First-principles data

[ωB97X-D3(BJ)] the gas-phase oxidative addition CuCl + CH3CH2I → Cu(C2H5)ClI: first reactant's Hirshfeld charge on copper = 0.42 e, d(C–I) of the reacting bond in the second reactant = 2.13 Å, Mayer bond order of the second reactant's reacting carbon–iodine bond = 1.03, q(C) (Hirshfeld, reacting atom of reactant 2) = -0.08 e
[r2SCAN with semicore states] reduced-density amorphous InGaZnO4 (ρ = 4.75 g cm⁻³), O atom (bonded to 2 In, 1 Ga and 1 Zn at 1.89 to 2.30 Å), non-defective cell, melt-quench realization 8 (remark: such values missed their lab check; a learned potential made the glass): C_Q(¹⁷O) = -1.86 MHz
[optB88-vdW//rev-vdW-DF2] CFO(a) → CF(a) + O(a) on the Rh(211) facet (remark: not checked against measurements): reaction energy for separately adsorbed reactants and products = -0.04 eV
[ωB97M(2)//PBE0-D3(BJ)] gas-phase reaction Ta(NEt2)5 + H2O → Ta(NEt2)4(OH) + HNEt2 (remark: not checked against measurements): ΔH_298K for the reaction = -53.2 kJ/mol
[ωB97M-V//PBE0-D3(BJ)] gaseous RuCl (remark: spin-orbit coupling is treated only roughly): ground-state spin multiplicity, M = 2S + 1 = 4
[r2SCAN-D4//ωB97X-D3(BJ)] the gas-phase ion-pair formation e⁻ + CClBrI2 → CClBrI⁺ + I⁻ + e⁻ (remark: not checked against measurements): 0 K thermochemical threshold energy = 6.11 eV
[r2SCAN+rVV10] uncovered (0001) face of ruthenium, band of the umbrella of CH3 bonded to N (mixed with the antisymmetric deformation of CH3 bonded to N; 2 modes per cell) at the reacting site before the step NMe2* + H* → HNMe2 (earlier: HNMe2 dissociates at a bond to H), 1.0 nm² per periodic cell (remark: not checked against measurements): out-of-plane IR intensity per cell = 1.2 km/mol
[r2SCAN on HSE06 geometries] α-Al2O3 in R-3c, interstitial Cu, charge 0, spin 1/2, about C1 symmetry, nucleus: O with 4 Al at 1.87 to 2.00 Å, 1.89 Å from the atom with the most spin (remark: this charge is never the stable one; in a test radical the isotropic part was over 25% off the all-electron value): ¹⁷O Fermi contact term = -29.0 MHz, anisotropic ¹⁷O hyperfine coupling constant b (A∥ = a + 2b) = -2.05 MHz
[r2SCAN with HSE06 band edges] zinc-blende SiC, substitutional W on the C site (remark: a further charge may be stable): lowest thermodynamically stable charge state = 0.00 e
[PBE0-D3(BJ)//ωB97X-D3(BJ)] the gas-phase dissociative ionization e⁻ + SiCl2BrI → SiCl2Br⁺ + I + 2 e⁻ (remark: not checked against measurements): 0 K thermochemical threshold energy = 10.86 eV
[DFT-HSE06] V_N near the Si3N4/Si(001) interface, 0.1 Å on the Si side of interface 1, site bonded to 3 Si atoms (remark: one site in one model; this method missed its lab check): isotropic part of the 29Si hyperfine tensor at the atom with the largest spin, charge state 0 = -227.0 MHz
[HSE06 (relaxed in HSE06)] an O vacancy in amorphous In-Ga-Zn oxide (In:Ga:Zn = 3:2:1), Fermi level at the conduction band minimum, against ½O2 (remark: a learned potential made the glass; not checked against measurements): standard deviation across samples of the minimum formation energy over all sites, charge +2 = 0.21 eV, standard deviation across samples of the minimum formation energy over all sites, charge 0 = 0.36 eV
[DFT-HSE06] ordered Ge0.25Si0.75 in P-4m2, #115, substitutional Fe on the Si site, ordered alloy, 2g site coordinated by 2 Si and 2 Ge (mean distance 2.38 Å), elemental reservoirs (remark: a hybrid suits this metal reservoir poorly; not checked against measurements): formation energy (EF = Eg/2) = 2.24 eV, ground-state defect charge for EF − EV = Eg/2 = -1 e, charge-state 0 formation energy (EF at the VB maximum) = 2.35 eV, charge-state -1 formation energy (EF at the VB maximum) = 2.70 eV
[B2GP-PLYP-D3(BJ)//ωB97X-D3(BJ)] dissociative electron attachment to gas-phase WClBr2 yielding WBr2⁻ + Cl (remark: not checked against measurements; a ground state's spin is unsure): 0 K thermochemical threshold energy = 2.54 eV
[r2SCAN+rVV10] polar orthorhombic (Pca21) Hf0.5Zr0.5O2 with In on 3.12% of the cation sites and Ta on 3.12% of the cation sites, stress-free, one quasi-random Hf15Zr15InTaO64 cell, uniform polarization reversal with the polar and spacer layers swapping roles (remark: another path to the same state is lower): V‡ per cation site = 35.68 Å^3, computed band gap Eg (at the transition state) = 4.65 eV
[a collision-limit estimate on ωB97M(2)//PBE0-D3(BJ)] the gas-phase reaction HfCp2(NEtMe)2 → HfCp2(NEtMe) + NEtMe (remark: not checked against measurements): log10 of the upper-bound first-order rate constant (s⁻¹) in the high-pressure limit at 200 °C = -14.3, log10 of the upper-bound first-order rate constant (s⁻¹) in the high-pressure limit at 300 °C = -8.1, log10 of the upper-bound first-order rate constant (s⁻¹) in the high-pressure limit at 400 °C = -3.8
[PBEsol ΔSCF on HSE06 geometries] (100)-oriented orthorhombic Hf0.5Zr0.5O2 on amorphous SiO2, Si atom (bonded to 3 O at 1.60 to 1.64 Å and 1 Si at 2.42 Å; 1.3 Å from the defect's centre; 3.5 Å into the amorphous SiO2 from the interface) at an O vacancy (charge 0; 3.3 Å into the amorphous SiO2 from the interface) in a stack (remark: atoms' shifts narrowly missed their lab check; one small model of the interface; the alloy is an ordered stand-in; the frozen core made Si's shifts 12% too large in test molecules): Si 2p core-level shift with respect to the mean binding energy in the interior of a-SiO2 without the defect = -0.46 eV, initial-state component of the Si 2p binding-energy shift, referenced to the average peak position inside the pristine a-SiO2 = 0.03 eV, screening contribution to the Si 2p binding-energy shift with respect to the average inside the a-SiO2 without the defect = -0.49 eV
[LC-ωPBE-D3(BJ)/SMD//B3LYP-D4] aqueous oxidation of the Si-Si bond of SiH-Si under the dimer of a nine-atom cage cut from Si(100) and capped with H (a cluster model of silicon) by peracetic acid, single-step oxidation in 1 M etchant, 3 extra water molecules treated explicitly (remark: this method missed its lab check): complexation free energy at 25 °C (reactant complex minus separated reactants) = 18.2 kJ/mol, Gibbs energy of the transition state relative to the separated reactants (2 Si-O bonds form, Si-Si breaks, O-O breaks and 4 H transfers, 25 °C) = 131.5 kJ/mol, Gibbs free energy change from the separated reactants to the product complex at 25 °C = -450.0 kJ/mol
[B2GP-PLYP-D3(BJ)//ωB97X-D3(BJ)] e + GeBr2 → Br + GeBr+ + 2e (dissociative ionization, gas phase) (remark: not checked against measurements): 0 K thermochemical threshold energy = 10.69 eV
[B2GP-PLYP-D3(BJ)//ωB97X-D3(BJ)] the gas-phase dissociative ionization e⁻ + CrOF2 → CrF2⁺ + O + 2 e⁻ (remark: not checked against measurements; spin-contaminated): 0 K thermochemical threshold energy = 14.44 eV
[DFT-r2SCAN] Se1 Ta2 in P4/nmm, #129, relaxed using the r2SCAN functional (remark: without dispersion, so weakly bound layers or chains may lie too far apart): average carrier speed at the Fermi level = 3.23 ×10⁵ m/s
[LAK on r2SCAN geometries] amorphous 4:2:3 indium-gallium-zinc oxide, Zn atom (bonded to 4 O; 2.97 Å from the defect) at an O vacancy (charge +2; the missing O was bonded to 1 In, 1 Ga and 1 Zn; nearest metals Zn at 2.1 Å, Ga at 2.4 Å, In at 2.5 Å, In at 3.0 Å and Zn at 3.0 Å) (remark: such values missed their lab check; a learned potential made the glass): ⁶⁷Zn C_Q = 27.7 MHz
[HSE06 on r2SCAN+rVV10 geometries] bilayer of α-In2Se3-type In2S3 (fourfold side down) in AbBcA BcCaB stacking, bottom-up stacking notation, uppercase anions (remark: not checked against measurements; a layer's own planes slip at some shifts, so it may keep its form only by symmetry): top of the valence band at 0.25 of the distance from Γ to M referred to the vacuum level above = -7.747 eV, VBM weight on layer 1 from the bottom = 0.00 %, VBM weight on layer 2 from the bottom = 100 %, E_CBM(Γ) − E_vac (top side) = -7.325 eV, layer-projected weight of the conduction band minimum (CBM) on layer 1 from the bottom = 97 %, layer-projected weight of the conduction band minimum (CBM) on layer 2 from the bottom = 3 %
[DFT-r2SCAN] C1 Ta1 in Fm-3m, #225, glide on (110) with slip vector 1/2[1-10], biaxially compressed by 2% in the plane (remark: not checked against measurements): γ_usf with in-plane atomic positions held fixed and relaxation along the plane normal = 1640 mJ/m², u_max/u_slip on the γ-line, with relaxation only perpendicular to the slip plane = 0.5, τ_max (relaxed only along the normal) = 27.40 GPa
[scalar-relativistic r2SCAN] pair of neutral Li and Tc atoms in vacuum, unrestricted formalism, lowest electronic state obtained: expectation value of S² at a separation of 0.8 Å = 2.02, expectation value of S² at a separation of 0.9 Å = 2.03, expectation value of S² at a separation of 1 Å = 2.04, expectation value of S² at a separation of 1.1 Å = 2.06, expectation value of S² at a separation of 1.2 Å = 2.10, expectation value of S² at a separation of 1.3 Å = 2.23
[DFT-HSE06] α-quartz SiO2 in P3221, Cu on Si's site, charge -2, spin 1/2, about C2 symmetry, nucleus: Cu with 4 O at 1.87 to 1.93 Å, part of the defect and with the most spin (remark: transition-metal guests' couplings missed their lab check; the orbital term is left out, and may be large): ⁶³Cu anisotropic hyperfine constant b (A∥ = a + 2b) = -286 MHz
[r2SCAN+rVV10] Si4O5N2 with an amorphous structure, reaction Si-N + HF → Si-F + H-N of one molecule with one Si-N bond, for cleavage of one 1.62 Å bond selected for a low transition-state energy, where the attacked Si has 4 N neighbors and the departing N has 2 Si neighbors, with an Si–N–Si angle of 142° (remark: this method missed its lab check on reaction energies; a learned potential made the glass; the attacked bond doesn't fully break): reaction free energy (25 °C, 1 bar of each gas) = -1.11 eV, reaction free energy (400 °C, 1 bar of each gas) = -0.52 eV, reaction free energy (900 °C, 1 bar of each gas) = 0.25 eV
[rev-vdW-DF2//r2SCAN+rVV10] clean (110) facet of Mo, reaction MoCp2H2 → C10H11Mo* + H* (by C-H scission; MoCp2H2 = bis(cyclopentadienyl)dihydridomolybdenum) at a full inhibitor layer of aniline (bound by aniline → C6H6N* + ½ H2; 2.6 per nm²), in-plane cell area 1.54 nm² (remark: not checked against measurements; from a constrained structure, not a true saddle; the true top may be higher): apparent barrier (transition state vs. separated reactants) = 1.69 eV, activation barrier from the adsorbed state = 2.37 eV, inhibitor-induced shift in transition-state energy (inhibited minus uninhibited surface, each at its best site) = 4.45 eV
[PBEsol ΔSCF on r2SCAN+rVV10 geometries] HfO2(-111) (monoclinic, clean surface), F atom (bonded to Hf of the surface; F-surface Hf 1.96 Å) of reacted NF3 (split into NO (with O from the slab, with no bond to the surface) and 3 × F (on Hf)), at a coverage of 0.76/nm² (remark: its lab check passed, but had no case like this; other products may be lower): fluorine 1s ionisation energy referred to the adsorbate-free surface's vacuum level after calibration against a single measured line = 689.25 eV
[optB88-vdW//PBE0-D3(BJ)] gas-phase reaction NH2CH2CH2NH2 → CH2CHNH2 + NH3 (remark: not checked against measurements): ΔH_298K of reaction = 20.6 kJ/mol
[PBE0-D3(BJ)/SMD//B3LYP-D4 with no outer waters and a literature proton hydration energy] addition of H⁺ and Cl⁻ to neutral [VO2Cl(H2O)3] in water to form [VOCl2(OH)(H2O)2] with elimination of H2O (remark: not checked against measurements, and ωB97M-V/SMD's mean absolute error on binding constants is 8.1 log units): log Keq at 25 °C = 6.3
[DFT-r2SCAN] N on O's site in amorphous Ga2O3, charge +1, as N bonded to an O, with O bonded to Ga at 1.85 Å, and N bonded to Ga at 1.93 Å, Ga at 1.98 Å, Ga at 2.05 Å (remark: a learned potential made the glass): d(O–N) = 1.511 Å, wavenumber of the highest harmonic normal mode of the defect in a frozen host = 806 cm-1, Bader charge on that O atom = -0.81 e, Bader charge on that N atom = -0.98 e